{"compound": "LiZnAsO4", "space_group": "I-4", "method": "PET-OMat-S (machine-learned potential)", "shear modulus (VRH average) [GPa]": 22.84, "VRH-averaged elastic modulus E [GPa]": 60.11, "stiffness matrix element C11 [GPa]": 73.39, "stiffness matrix element C12 [GPa]": 35.85, "stiffness matrix element C13 [GPa]": 49.95, "stiffness matrix element C33 [GPa]": 75.16}
{"compound": "tetragonal KSrZrNbO6", "space_group": "P4/nmm, No. 129", "method": "MACE-MPA-0 (machine-learned potential)", "shear modulus (VRH average) [GPa]": 78.81, "VRH-averaged elastic modulus E [GPa]": 201.8, "highest zone-center phonon frequency of the computed cell [1/cm]": 834.1, "relative energy vs. F-43m ordering [meV per atom]": 22.89, "νH": 0.281, "vL (polycrystal) [km/s]": 7.353}
{"compound": "B3 MgSe", "method": "PBE+U", "shear modulus (VRH average) [GPa]": 16.32, "VRH-averaged elastic modulus E [GPa]": 43.72, "stiffness matrix element C11 [GPa]": 57.80, "stiffness matrix element C12 [GPa]": 39.18, "stiffness matrix element C44 [GPa]": 23.76}
{"compound": "rhombohedral InBSb2", "space_group": "R3m, No. 160", "method": "PET-OMat-S (machine-learned potential)", "shear modulus (VRH average) [GPa]": 15.27, "VRH-averaged elastic modulus E [GPa]": 41.31, "stiffness matrix element C11 [GPa]": 59.50, "stiffness matrix element C12 [GPa]": 26.61, "stiffness matrix element C13 [GPa]": 51.48, "stiffness matrix element C33 [GPa]": 95.86}
{"compound": "monoclinic CdHg5Te6", "space_group": "C2, No. 5", "method": "LDA", "shear modulus (VRH average) [GPa]": 16.97, "VRH-averaged elastic modulus E [GPa]": 43.87, "νH": 0.292, "vL (polycrystal) [km/s]": 2.523, "polycrystalline shear wave velocity [km/s]": 1.367}
{"compound": "orthorhombic Mn3Co2Ni", "space_group": "Cmmm, No. 65", "method": "PET-OMat-S (machine-learned potential)", "shear modulus (VRH average) [GPa]": 80.83, "VRH-averaged elastic modulus E [GPa]": 207.7}
{"compound": "trigonal K2PtC2", "space_group": "P-3m1, No. 164", "method": "r2SCAN", "shear modulus (VRH average) [GPa]": 19.46, "VRH-averaged elastic modulus E [GPa]": 50.77, "stiffness matrix element C11 [GPa]": 42.37, "stiffness matrix element C12 [GPa]": 19.86, "stiffness matrix element C13 [GPa]": 10.60}
{"compound": "tetragonal YCd4AsO4", "space_group": "P4/mmm, No. 123", "method": "PBE", "shear modulus (VRH average) [GPa]": 32.33, "VRH-averaged elastic modulus E [GPa]": 85.74, "stiffness matrix element C11 [GPa]": 135.0, "stiffness matrix element C12 [GPa]": 84.47, "stiffness matrix element C13 [GPa]": 47.04, "stiffness matrix element C33 [GPa]": 121.9}
{"compound": "trigonal BeZn2S2Se", "space_group": "P3m1, No. 156", "method": "PET-OMat-S+D3(BJ) (machine-learned potential)", "shear modulus (VRH average) [GPa]": 36.54, "VRH-averaged elastic modulus E [GPa]": 94.39, "stiffness matrix element C11 [GPa]": 125.5, "stiffness matrix element C12 [GPa]": 48.97, "stiffness matrix element C13 [GPa]": 43.89, "stiffness matrix element C33 [GPa]": 156.7}
{"compound": "trigonal Pb3SSe2", "space_group": "P-3m1, No. 164", "method": "PBE", "shear modulus (VRH average) [GPa]": 28.71, "VRH-averaged elastic modulus E [GPa]": 72.13, "stiffness matrix element C11 [GPa]": 85.61, "stiffness matrix element C12 [GPa]": 25.73, "stiffness matrix element C13 [GPa]": 36.96}
{"compound": "monoclinic Cs2O6IBr", "space_group": "Cm, No. 8", "method": "revPBE+D3(BJ)", "shear modulus (VRH average) [GPa]": 12.13, "VRH-averaged elastic modulus E [GPa]": 30.41, "νH": 0.253, "vL (polycrystal) [km/s]": 2.824, "polycrystalline shear wave velocity [km/s]": 1.623}
{"compound": "orthorhombic MgZnGe4O10", "space_group": "Amm2, No. 38", "method": "SevenNet-0 (machine-learned potential)", "shear modulus (VRH average) [GPa]": 63.97, "VRH-averaged elastic modulus E [GPa]": 170.1, "νH": 0.329, "vL (polycrystal) [km/s]": 7.049, "polycrystalline shear wave velocity [km/s]": 3.556, "Debye temperature ΘD from the average sound velocity [K]": 532.4}
{"compound": "CaZn9Co2", "space_group": "P6/mmm", "method": "PET-OMat-S (machine-learned potential)", "remark": "doubtful: it relaxed to a cell whose proportions differ from the given one's by over 8%", "shear modulus (VRH average) [GPa]": 23.84, "VRH-averaged elastic modulus E [GPa]": 62.07, "stiffness matrix element C11 [GPa]": 128.2, "stiffness matrix element C12 [GPa]": 61.18, "stiffness matrix element C13 [GPa]": 50.91, "stiffness matrix element C33 [GPa]": 39.44}
{"compound": "orthorhombic FeCo2NiB4", "space_group": "Amm2, No. 38", "method": "PET-OMat-S (machine-learned potential)", "shear modulus (VRH average) [GPa]": 135.8, "VRH-averaged elastic modulus E [GPa]": 350.6, "νH": 0.291, "vL (polycrystal) [km/s]": 7.957, "polycrystalline shear wave velocity [km/s]": 4.321, "Debye temperature ΘD from the average sound velocity [K]": 721.7}
{"compound": "cubic WO3", "method": "PET-MAD-S 1.6 (machine-learned potential)", "shear modulus (VRH average) [GPa]": 118.2, "VRH-averaged elastic modulus E [GPa]": 301.0, "stiffness matrix element C11 [GPa]": 576.0, "stiffness matrix element C12 [GPa]": 42.86, "stiffness matrix element C44 [GPa]": 63.73}
{"compound": "cubic Ni7Au", "space_group": "Fm-3m, No. 225", "method": "EAM (force field)", "shear modulus (VRH average) [GPa]": 69.46, "VRH-averaged elastic modulus E [GPa]": 183.2, "stiffness matrix element C11 [GPa]": 221.7, "stiffness matrix element C12 [GPa]": 141.9, "stiffness matrix element C44 [GPa]": 100.6, "νH": 0.319}